DFT results

compound, space group, system, method, remark, result, expt.
B2 AlCo, -, +1.2% shear strain between [110] and [001], GW (G₀W₀@PBEsol), -, density of states within about 0.2 eV of the Fermi energy 0.412 states/eV per atom; average electron speed at the Fermi level 2.523 10⁵ m/s, -
MgCdZn3S5 (magnesium cadmium zinc sulfide), R3m, -, PBEsol+D3(BJ), -, directionally averaged hole effective mass (harmonic mean) 0.527 m_e, -
IrPTe, P213, -, hybrid DFT (HSE06), -, a-axis length 6.027 Å; crystal density 10.64 g/cm3; average nearest-neighbour interatomic distance 2.437 Å; average distance between Te and its 4 nearest neighbours 2.589 Å, -
Ga2In3P4As, Imm2, -1% biaxial strain in the (001) plane, r2SCAN+rVV10, -, average volume per atom 23.5 Å^3/atom, -
Ba2AgAuSb2 (barium silver gold antimonide), Pc, +1% uniaxial strain along [100], DFT (r2SCAN), without LO-TO splitting, ω_max(Γ) 157 cm^-1, -
intermetallic TiVPd8, P4/m, -, MACE-MPA-0 (machine-learned potential), -, "speed of sound (shear waves, polycrystal) 2.338 km s⁻¹; Debye temperature (elastic) 316.5 K", -
In2GaAlP4 (indium gallium aluminum phosphide), Pmm2, on the lattice of In2GaAlAs4, GW (G₀W₀@HSE06), -, computed energy band gap 1.55 eV, "unstrained Al0.25Ga0.25In0.5P (alloy, F-43m): band gap = 2.25 eV (disordered alloy, at direct-indirect crossover composition)"
intermetallic Fe3GaPb2, P6/mmm, -, DFT (LDA), doubtful: it includes the strain energy of another functional's geometry, formation enthalpy 0.25 eV/atom, -
intermetallic PdCuGa2, P4/mmm, on the lattice of PdCuAl2, DFT (r2SCAN), -, "bulk resistivity × MFP, c direction 11.97 10⁻¹⁶ Ω m²", -
intermetallic Lu2PdAg, P4/mmm, -, OFR2, -, average volume per atom 20.5 Å^3/atom, -
K2LiAs (potassium lithium arsenide), R3m, -, revPBE0, -, computed energy band gap 1.52 eV, -
Zn3S2Te, R3m, -, DFT-PBEsol, without LO-TO splitting, ω_max(Γ) 329 cm^-1, -